DFT results

- Ag4CdSi2S7 (space group Cc): r²SCAN elastic tensor component C46 0.4 GPa
- half-Heusler LiMgBi (space group F-43m): r²SCAN+rVV10 and r²SCAN elastic tensor component C11 63.9 GPa, elastic tensor component C12 21.8 GPa, elastic tensor component C44 29.1 GPa
- MnScF7 (space group P21): r²SCAN+U and HSE06 elastic tensor component C11 81.2 GPa, elastic tensor component C12 26.5 GPa, elastic tensor component C13 25.4 GPa, elastic tensor component C22 99.8 GPa, elastic tensor component C23 27.9 GPa, elastic tensor component C33 139 GPa
- Mg4MnSe5 (space group Cm): r²SCAN+rVV10 and HSE06 elastic tensor component C46 5.8 GPa
- AgMg3(CO3)4 (space group C2): r²SCAN and HSE06 elastic tensor component C46 -16.7 GPa
- magnesium gallate (MgGa2O4) (space group P4122): r²SCAN elastic tensor component C11 351 GPa, elastic tensor component C12 92.0 GPa, elastic tensor component C13 152 GPa, elastic tensor component C33 290 GPa, elastic tensor component C44 130 GPa, elastic tensor component C66 70.1 GPa
- MgCd4Te5 (space group I-4m2): r²SCAN+rVV10 and r²SCAN elastic tensor component C11 63.7 GPa, elastic tensor component C12 25.3 GPa, elastic tensor component C13 36.3 GPa, elastic tensor component C33 51.7 GPa, elastic tensor component C44 19.1 GPa, elastic tensor component C66 8.0 GPa
- K2PbP4O12 (space group I-4): r²SCAN elastic tensor component C16 -4.1 GPa
- Ag3NbTe2Se2 (space group Cmm2): r²SCAN+rVV10 and r²SCAN elastic tensor component C44 7.6 GPa, elastic tensor component C55 6.2 GPa, elastic tensor component C66 17.9 GPa
- AuBrF6 (space group P21): r²SCAN+rVV10 and r²SCAN elastic tensor component C46 3.1 GPa
- In3AsSe3 (space group Cm): r²SCAN+rVV10 and r²SCAN elastic tensor component C46 4.5 GPa
- diindium pentatelluride(I) (space group Cc): r²SCAN+rVV10 and r²SCAN elastic tensor component C46 -0.2 GPa